{"formula": "(111) face of bare rhodium", "case": "ordered monolayer of the carboxylic acid C13H23F3O2 (R-COOH → RCOO* + ½ H2, R = 12,12,12-trifluorododecyl), 3.22 molecules per nm², 1 per cell", "xc": "optB88-vdW on rev-vdW-DF2 geometries", "remark": "not checked against measurements", "grafting energy per molecule from the vapour onto the ungrafted surface (favourable when negative) [eV]": -2.26}
{"formula": "(111) face of bare nickel", "case": "ordered monolayer of the carboxylic acid C9H18O2 (R-COOH → RCOO* + ½ H2, R = octyl), 5.5 molecules per nm², 2 per cell", "xc": "r²SCAN+rVV10 on rev-vdW-DF2 geometries", "remark": "not checked against measurements", "grafting energy per molecule from the vapour onto the ungrafted surface (favourable when negative) [eV]": -1.76, "work function of the unfunctionalized surface [eV]": 5.02}
{"formula": "bare tetragonal SrTiO3(001), SrO-ended", "case": "ordered monolayer of the amine C12H27N (R-NH2 → RNH2*, R = dodecyl), 4.95 molecules per nm², 3 per cell", "xc": "optB88-vdW on rev-vdW-DF2 geometries", "remark": "not checked against measurements", "grafting energy per molecule from the vapour onto the ungrafted surface (favourable when negative) [eV]": -2.14}
{"formula": "adsorbate-free monoclinic ZrO2(001) surface", "case": "ordered monolayer of the phosphonic acid C4H11O3P (R-PO(OH)2 → RPO3H* + H*, R = butyl, H* on a surface anion), 2.48 molecules per nm², 2 per cell", "xc": "r²SCAN+rVV10 on rev-vdW-DF2 geometries", "remark": "not checked against measurements; the surface may rebuild to a lower form; protons moved, so the layer isn't quite the equation's product; includes a rearrangement of the surface", "grafting energy per molecule from the vapour onto the ungrafted surface (favourable when negative) [eV]": -4.29}
{"formula": "α-Al2O3(1-102) (hydroxylated, terminal OH 4.1/nm², bridging OH 4.1/nm²)", "case": "ordered monolayer of the aminosilane C14H16F17NSi (O-H* + R-SiMe2(NMe2) → O-SiMe2R* + HNMe2, R = 1H,1H,2H,2H-perfluorodecyl), 2.05 molecules per nm², 1 per cell", "xc": "r²SCAN+rVV10 on rev-vdW-DF2 geometries", "remark": "not checked against measurements", "grafting energy per molecule from the vapour onto the ungrafted surface (favourable when negative) [eV]": -1.78}
{"formula": "pristine RuO2(110)", "case": "ordered monolayer of the phosphonic acid C12H27O3P (R-PO(OH)2 → RPO3H* + H*, R = dodecyl, H* on a surface anion), 3.4 molecules per nm², 2 per cell", "xc": "optB88-vdW on rev-vdW-DF2 geometries", "remark": "not checked against measurements; r2SCAN+rVV10's magnetism here may be an artefact; a proton has passed between the heads, so the equation gives their average form; without spin, though the layer may be magnetic", "grafting energy per molecule from the vapour onto the ungrafted surface (favourable when negative) [eV]": -4.45}
{"formula": "(110) face of bare molybdenum", "case": "ordered monolayer of the thiol C11H25NS (R-SH → RS* + ½ H2, R = 11-aminoundecyl), 4.77 molecules per nm², 1 per cell", "xc": "rev-vdW-DF2", "remark": "not checked against measurements", "grafting energy per molecule from the vapour onto the ungrafted surface (favourable when negative) [eV]": -3.40, "area-normalized reaction energy with respect to the uncoated substrate and the vapor (negative values favorable) [eV/nm²]": -16.2, "work function of the unfunctionalized surface [eV]": 4.83}
{"formula": "(0001) face of bare rhenium", "case": "ordered monolayer of the amine C10H6F17N (R-NH2 → RNH2*, R = 1H,1H,2H,2H-perfluorodecyl), 2.54 molecules per nm², 1 per cell", "xc": "r²SCAN+rVV10 on rev-vdW-DF2 geometries", "remark": "not checked against measurements", "grafting energy per molecule from the vapour onto the ungrafted surface (favourable when negative) [eV]": -2.12, "work function of the unfunctionalized surface [eV]": 5.18}
{"formula": "(111) face of bare iridium", "case": "ordered monolayer of the phosphonic acid C2H7O3P (R-PO(OH)2 → RPO3H* + ½ H2, R = ethyl), 5.24 molecules per nm², 1 per cell", "xc": "BEEF-vdW on rev-vdW-DF2 geometries", "remark": "not checked against measurements; a thicker slab probably binds a little more strongly", "grafting energy per molecule from the vapour onto the ungrafted surface (favourable when negative) [eV]": -0.67}
{"formula": "(110) face of bare copper", "case": "ordered monolayer of the amine C4H11N (R-NH2 → RNH2*, R = butyl), 4.46 molecules per nm², 2 per cell", "xc": "r²SCAN+rVV10 on rev-vdW-DF2 geometries", "remark": "not checked against measurements; a thicker slab binds a little more weakly", "grafting energy per molecule from the vapour onto the ungrafted surface (favourable when negative) [eV]": -1.20}
{"formula": "pristine TiC(100)", "case": "ordered monolayer of the thiol C6H6S (R-SH → RS* + ½ H2, R = phenyl), 3.06 molecules per nm², 2 per cell", "xc": "r²SCAN+rVV10 on rev-vdW-DF2 geometries", "remark": "not checked against measurements", "grafting energy per molecule from the vapour onto the ungrafted surface (favourable when negative) [eV]": -1.20, "work function of the unfunctionalized surface [eV]": 4.55}
{"formula": "uncoated wurtzite-phase ZnO (10-10)", "case": "ordered monolayer of the thiol C6H5F9S (R-SH → RS* + H*, R = 1H,1H,2H,2H-perfluorohexyl, H* on a surface anion), 1.99 molecules per nm², 1 per cell", "xc": "r²SCAN+rVV10 on rev-vdW-DF2 geometries", "remark": "not checked against measurements", "grafting energy per molecule from the vapour onto the ungrafted surface (favourable when negative) [eV]": -2.75}
{"formula": "(111) face of bare aluminum", "case": "ordered monolayer of the alkyne C14H26 (R-C≡CH → RCC* + ½ H2, R = dodecyl), 4.15 molecules per nm², 2 per cell", "xc": "r²SCAN+rVV10 on rev-vdW-DF2 geometries", "remark": "not checked against measurements; a thicker slab binds a little more weakly", "grafting energy per molecule from the vapour onto the ungrafted surface (favourable when negative) [eV]": -1.43}
{"formula": "bare Ta(110)", "case": "ordered monolayer of the sulfonic acid C12H26O3S (R-SO3H → RSO3* + ½ H2, R = dodecyl), 4.35 molecules per nm², 1 per cell", "xc": "optB88-vdW on rev-vdW-DF2 geometries", "remark": "not checked against measurements", "grafting energy per molecule from the vapour onto the ungrafted surface (favourable when negative) [eV]": -3.90}
{"formula": "(111) face of bare platinum", "case": "ordered monolayer of the phosphonic acid C6H6F9O3P (R-PO(OH)2 → RPO3H* + ½ H2, R = 1H,1H,2H,2H-perfluorohexyl), 3 molecules per nm², 1 per cell", "xc": "rev-vdW-DF2", "remark": "not checked against measurements", "grafting energy per molecule from the vapour onto the ungrafted surface (favourable when negative) [eV]": -1.21, "area-normalized reaction energy with respect to the uncoated substrate and the vapor (negative values favorable) [eV/nm²]": -3.6, "work function of the unfunctionalized surface [eV]": 5.98}
{"formula": "bare AlN(10-10)", "case": "ordered monolayer of the thiol C11H24S (R-SH → RS* + H*, R = undecyl, H* on a surface anion), 4.32 molecules per nm², 2 per cell", "xc": "optB88-vdW on rev-vdW-DF2 geometries", "remark": "not checked against measurements", "grafting energy per molecule from the vapour onto the ungrafted surface (favourable when negative) [eV]": -4.24}
{"formula": "pristine TiN(100)", "case": "ordered monolayer of the carboxylic acid C7HF5O2 (R-COOH → RCOO* + ½ H2, R = pentafluorophenyl), 2.8 molecules per nm², 1 per cell", "xc": "rev-vdW-DF2", "remark": "not checked against measurements", "grafting energy per molecule from the vapour onto the ungrafted surface (favourable when negative) [eV]": -2.61, "area-normalized reaction energy with respect to the uncoated substrate and the vapor (negative values favorable) [eV/nm²]": -7.3, "work function of the unfunctionalized surface [eV]": 3.19}
{"formula": "pristine RuAl(110)", "case": "ordered monolayer of the carboxylic acid C19H38O2 (R-COOH → RCOO* + ½ H2, R = octadecyl), 5.32 molecules per nm², 2 per cell", "xc": "rev-vdW-DF2", "remark": "not checked against measurements; r2SCAN+rVV10's magnetism here may be an artefact", "grafting energy per molecule from the vapour onto the ungrafted surface (favourable when negative) [eV]": -2.83, "area-normalized reaction energy with respect to the uncoated substrate and the vapor (negative values favorable) [eV/nm²]": -15.0, "work function of the unfunctionalized surface [eV]": 4.98}
{"formula": "bare WC(0001), ending in W", "case": "ordered monolayer of the amine C12H27N (R-NH2 → RNH2*, R = dodecyl), 3.9 molecules per nm², 2 per cell", "xc": "BEEF-vdW on rev-vdW-DF2 geometries", "remark": "not checked against measurements", "grafting energy per molecule from the vapour onto the ungrafted surface (favourable when negative) [eV]": -1.49, "work function of the unfunctionalized surface [eV]": 5.11}
{"formula": "adsorbate-free monoclinic HfO2(001) surface", "case": "ordered monolayer of the carboxylic acid C7H5F9O2 (R-COOH → RCOO* + H*, R = 1H,1H,2H,2H-perfluorohexyl, H* on a surface anion), 2.53 molecules per nm², 2 per cell", "xc": "optB88-vdW on rev-vdW-DF2 geometries", "remark": "not checked against measurements; the surface may rebuild to a lower form; includes a rearrangement of the surface", "grafting energy per molecule from the vapour onto the ungrafted surface (favourable when negative) [eV]": -3.44}
{"formula": "unpassivated (110) face of rutile-structured TiO2", "case": "ordered monolayer of the alcohol C12H26O (R-OH → RO* + H*, R = dodecyl, H* on a surface anion), 3.49 molecules per nm², 2 per cell", "xc": "BEEF-vdW on rev-vdW-DF2 geometries", "remark": "not checked against measurements; sensitive to the slab's thickness; protons moved, so the layer isn't quite the equation's product", "grafting energy per molecule from the vapour onto the ungrafted surface (favourable when negative) [eV]": -1.55}
{"formula": "pristine ZrN(100)", "case": "ordered monolayer of the phosphonic acid C6H7O3P (R-PO(OH)2 → RPO3H* + ½ H2, R = phenyl), 4.77 molecules per nm², 2 per cell", "xc": "optB88-vdW on rev-vdW-DF2 geometries", "remark": "not checked against measurements", "grafting energy per molecule from the vapour onto the ungrafted surface (favourable when negative) [eV]": -4.51}
{"formula": "(111) face of bare gold", "case": "ordered monolayer of the alkyne C14H26 (R-C≡CH → RCC* + ½ H2, R = dodecyl), 3.92 molecules per nm², 2 per cell", "xc": "optB88-vdW on rev-vdW-DF2 geometries", "remark": "not checked against measurements; without the herringbone reconstruction", "grafting energy per molecule from the vapour onto the ungrafted surface (favourable when negative) [eV]": -1.06}
{"formula": "pristine tetragonal W2N (001), isostructural with β-Mo2N", "case": "ordered monolayer of the thiol C6H6S (R-SH → RS* + ½ H2, R = phenyl), 3.64 molecules per nm², 2 per cell", "xc": "r²SCAN+rVV10 on rev-vdW-DF2 geometries", "remark": "not checked against measurements; the uncoated surface has a lower, rebuilt form; a ring has leant over, and binds through its carbons", "grafting energy per molecule from the vapour onto the ungrafted surface (favourable when negative) [eV]": -2.94}